Calculated properties

Formula & System & Functional & Remark & Q$_{Bader}$ of Ti (ground state) [e] & Bader atomic charge q(Ti) in the core-hole final state, hole charge counted [e] \\
\hline
bare C54-TiSi2(001) & surface Ti atom (bonded to 7 Si, and to Cl and 2 Si of the adsorbate; 0.1 Å above the adsorbate-free surface's top heavy atom) beside reacted Si2Cl6 (split into Cl2Si2 (on Si and Ti), 3 × Cl (on Ti) and Cl (on Si and Ti)), coverage 0.64 per nm² & r2SCAN on r2SCAN+rVV10 geometries & the thin slab distorts; the surface is metastable, as it has a lower form; other products may be lower & 1.35 & 0.95 \\